When an O atom (bonded to 3 In and 1 Ga; 2.86 Å from the defect) at interstitial H (charge +1; as a hydroxyl; nearest metals Ga at 2.5 Å, Zn at 2.5 Å, Zn at 2.7 Å, Ga at 2.8 Å and Ga at 3.0 Å) in amorphous-phase InGaZnO4 is calculated with HSE06 on r²SCAN geometries (remark: such values missed their lab check; a learned potential made the glass; includes a lasting rearrangement of the glass), the ¹⁷O quadrupolar coupling constant C_Q is 1.74 MHz.